1. ruthenium at a Σ5 (001) twist grain boundary in face-centered cubic copper, solute in place of Cu, solute density per area 3.13 nm⁻²: LDA (remark: the functionals differ on the solute's moment) magnetic moment of the Ru solute 0.00 μB